Computed values

HfZr5N6 (P-6m2) by DFT (PBE) -> volume 12 Å³ per atom